Calculated properties

Ge(111) capped by a monolayer of H, one on each topmost Ge, etch step Br2(g) → Br (on a further Ge and a further Ge) + Br (on a further H), with the surface's Ge-Ge and Ge-H parted, which frees HBr (the first reaction of Br2 near the Ge-Ge back bond of (*Ge)GeBr3; once the site has reacted with 2 HBr), in-plane supercell area: 1.25 nm2 by transition-state theory on HSE06-D3(BJ)//r²SCAN+rVV10 (remark: r2SCAN+rVV10 missed its lab check on barriers; a lower path may exist; another bond may react more easily; the saddle may be that of another motion) => log10 of the rate per empty site in s⁻¹ for gas-phase reactant at 1 Torr crossing the barrier at 25 °C -9.9, log10 of the rate per empty site in s⁻¹ for gas-phase reactant at 1 Torr crossing the barrier at 250 °C -5.0, log10 of the rate per empty site in s⁻¹ for gas-phase reactant at 1 Torr crossing the barrier at 600 °C -2.3, log10 of the kinetic constant in s⁻¹ for the adsorbed molecule passing over the barrier at 25 °C -7.1, log10 of the kinetic constant in s⁻¹ for the adsorbed molecule passing over the barrier at 250 °C 1.0, log10 of the kinetic constant in s⁻¹ for the adsorbed molecule passing over the barrier at 600 °C 5.3
α-cristobalite SiO<sub>2</sub>(101) with a surface NH<sub>2</sub> density of 4.9 nm⁻², etch step (*O)3Si(NH2) + HCl(g) → (*O)3SiCl + NH3(g) (HCl replacing NH2), lateral cell size: 1.63 nm² by transition-state theory on r²SCAN+rVV10 (remark: this method missed its lab check on barriers; a higher saddle may lie on the way; a lower path may exist; the saddle covers only a later part of the step; the surface is metastable, as it has a lower form) => log10 reaction rate (s⁻¹ per free site, from gas, 1 Torr, 250 °C) -3.1, log10 reaction rate (s⁻¹ per free site, from gas, 1 Torr, 600 °C) -0.7
Si(111) capped by a monolayer of Cl, one on each topmost Si, etch step (*Si)3SiCl + H(g) → (*Si)2SiHCl + *Si• (H• breaking the Si-Si back bond), in-plane supercell area: 1.15 nm2 by transition-state theory on r²SCAN+rVV10 (remark: this method missed its lab check on barriers; semilocal DFT tends to lower or remove radicals' barriers; the saddle may be that of another motion) => log10 of the rate per empty site in s⁻¹ for gas-phase reactant at 1 Torr crossing the barrier at 25 °C 1.6, log10 of the rate per empty site in s⁻¹ for gas-phase reactant at 1 Torr crossing the barrier at 250 °C 3.1, log10 of the rate per empty site in s⁻¹ for gas-phase reactant at 1 Torr crossing the barrier at 600 °C 3.9